Computed values

In2AlNP2 (Imm2), (010) surface, 3.9 Å film by DFT (r2SCAN) → electron affinity 3.7 eV
trigonal Mo2C (P-31m, trigonal) by DFT (r2SCAN) → lattice constant a 5.217 Å, lattice constant c 4.751 Å, density 9.073 g/cm³, mean distance to the nearest neighbour 2.103 Å, shortest distance between two atoms 2.100 Å; vs measured: Mo2C (phase not stated): density 9.18 g/cm³ (pycnometry)
trigonal Mn2ZnO6 (P-31m, trigonal) by DFT (r2SCAN) → transverse speed of sound in a polycrystal 3.430 km/s, elastic Debye temperature 538.5 K
La4RuZn2 (C2/m) by DFT-PBEsol → formation energy -0.2 eV per atom
tetragonal HfPdZn4 (P4/mmm, tetragonal) by DFT-PBEsol → bulk modulus 123 GPa
cubic VRuCoGa (F-43m, cubic), (110)-oriented surface, 6.2 Å film by WC (remark: doubtful) → magnetic moment 0.0 μB per atom
tetragonal AuAg5 (P4/mmm, tetragonal), (101)-oriented surface, 11.2 Å film by DFT-PBEsol → theoretical band gap 0.0 eV
tetragonal RuCu8 (I4/mmm, tetragonal) by MACE-MPA-0 (machine-learned potential) → elastic constant C44 88.76 GPa, highest zone-centre vibration of the computed cell 211.2 cm⁻¹, Poisson's ratio (Hill average) 0.339, longitudinal speed of sound in a polycrystal 4.847 km/s, transverse speed of sound in a polycrystal 2.394 km/s, elastic Debye temperature 346.6 K
tetragonal MgY2Sc (P4mm, tetragonal), (110)-oriented surface, 9.9 Å film by DFT-PBEsol → work function 3.2 eV
tetragonal Ba2YO3F (P4/nmm, tetragonal), substitutional strontium on the barium site (5-fold site), 1 in 8 by hybrid DFT (HSE06) (remark: doubtful: it includes the strain energy of another functional's geometry) → substitution energy 0.1 eV
WSe2 (P-6m2), neutral W vacancy (site 1 of 3), 36-atom cell, Se-rich by rVV10 (remark: doubtful) → formation energy 2.7 eV
CoPt3Ni3, (010) film, about 7 Å thick (on the ordered crystal's own axes), with Ru for the outermost Pt by hybrid DFT (HSE06) (remark: doubtful) → work function 4.6 eV
orthorhombic MgNiO3 (Pnma, orthorhombic), (100)-oriented surface, 7.7 Å film by hybrid DFT (HSE06) → theoretical smallest direct gap 1.143 eV
monoclinic CuSnSbSe3 (P21/m, monoclinic) by hybrid DFT (HSE06) (remark: doubtful: it includes the strain energy of another functional's geometry) → formation energy -0.3 eV per atom
tetragonal Ag5Se4 (I4/m, tetragonal), substitutional copper on the silver site (6-fold site), 1 in 15 by DFT-PBEsol → substitution energy -0.1 eV
monoclinic Cu2SnS3 (Cm, monoclinic) by DFT-PBEsol (remark: doubtful: it relaxed to a cell whose proportions differ from the given one's by over 8%) → density of states within about 0.4 eV of the Fermi level 0.134 states/eV per atom
rhombohedral Ga2Al2NP3 (R3m, rhombohedral), (11-20)-oriented surface, 3.7 Å film by DFT-PBEsol → ionization energy 5.9 eV
rhombohedral CsLaTe2 (R3m, rhombohedral) by DFT (r2SCAN) → electron effective mass 0.68 electron masses
Hf2MnIn (P4/mmm) by PET-OMat-S (machine-learned potential) → shear modulus (Hill average) 38.89 GPa, Young's modulus (Hill average) 104.3 GPa, elastic constant C11 215.4 GPa, elastic constant C12 51.99 GPa, elastic constant C13 94.64 GPa, elastic constant C33 110.5 GPa
monoclinic Mg3Zn4O7 (C2, monoclinic), neutral oxygen-site vacancy (site 2 of 4), 28-atom cell, from the pure elements by BEEF-vdW (remark: doubtful: it includes the strain energy of another functional's geometry) → formation energy 4.0 eV
Fe2Pt, film with its surfaces parallel to the (001) planes, about 11 Å thick, with Cu for the outermost Fe by hybrid DFT (HSE06) → largest spin moment on one atom 3.398 μB
rhombohedral AgCl (R3m, rhombohedral), (11-20)-oriented surface, 6.3 Å film by DFT (r2SCAN) → mean distance to the nearest neighbour 2.511 Å, distance between the film's outermost nuclei 4.678 Å, shortest distance between two atoms 2.471 Å
orthorhombic PbSnSeTe (Pmm2, orthorhombic), neutral selenium-site vacancy (next to 4 Pb and 2 Sn), 32-atom cell by hybrid DFT (HSE06) → theoretical gap between filled and empty levels 0.037 eV
tetragonal Co2AuS4 (I41/amd, tetragonal), neutral sulfur-site vacancy, 28-atom cell, from the pure elements by hybrid DFT (HSE06) (remark: doubtful: it includes the strain energy of another functional's geometry) → formation energy 1.7 eV